Task: estimate the r2SCAN+D3(BJ) result for cubic ordered SrSe0.25S0.75 (space group Pm-3m, no. 221).
Answer: volume 28.0 Å³ per atom

Q: What does EAM (force field) give for PdAu3 (space group Fm-3m) (remark: doubtful: the cell and its end members may not have kept one structure)?
A: The energy of mixing from Au and Pd in the Im-3m structure is -25.84 meV/atom.

Task: estimate the PBEsol result for the (010) surface of orthorhombic InS (space group Pnnm) (21.4 Å film).
Answer: surface energy 0.77 J/m²

Q: What does PET-OMat-S (machine-learned potential) give for the (101) surface of RuSn2 (space group I4/mcm) (8.5 Å film)?
A: The surface energy is 0.88 J/m².

Task: estimate the PBE result for the (10-11) corundum-type In2O3 surface (d_slab = 4.6 Å).
Answer: ionization potential 5.86 eV
As measured, In2O3 (Ia-3) has an ionisation energy of 8.15 eV.

Q: What does PBE give for tetragonal Ru2NbSrSi2 (space group P4mm, no. 99)?
A: The density of states within about 0.4 eV of the Fermi level is 0.776 states/eV per atom.

Q: What does rev-vdW-DF2 give for the (11-20) surface of HfNbCN (space group R3m) (9.4 Å film) (remark: doubtful: it includes the strain energy of another functional's geometry)?
A: The surface energy is 3.30 J/m².

Q: What does LDA give for a 2D slab of monoclinic ordered WS1.2Se0.8 (space group Cm, no. 8) (1-layer) (remark: doubtful: it includes the strain energy of another functional's geometry)?
A: The energy of formation is -0.80 eV per atom.

Q: What does SevenNet-l3i5 (machine-learned potential) give for a neutral vacant Mo site (VMo) in trigonal ordered W0.5Mo0.5S2 (space group P-3m1, no. 164) (48-atom cell, μi = μi(pure element)) (remark: doubtful: it includes the strain energy of another functional's geometry)?
A: The defect formation energy is 4.75 eV.

Q: What does TPSS give for ScInN2 (space group P2/m)?
A: The hole mass (harmonic mean over directions) is 0.606 m_e.

Q: What does SevenNet-l3i5 (machine-learned potential) give for a neutral Li interstitial defect (Li_i) in rhombohedral ordered Mg0.5Zn0.5O (space group R-3m, no. 166) (in-plane biaxial strain of +2.4%, (0001) orientation (pseudocubic {111}), 28-atom simulation cell, elemental phases as reference)?
A: The defect formation energy is 1.80 eV.

Q: What does PBE+D3 give for a neutral O interstitial defect (O_i) in trigonal ordered In0.75Ga0.25Se (space group P3m1, no. 156) (32-atom cell, μi = μi(pure element)) (remark: doubtful: it includes the strain energy of another functional's geometry)?
A: The defect formation energy is -0.43 eV.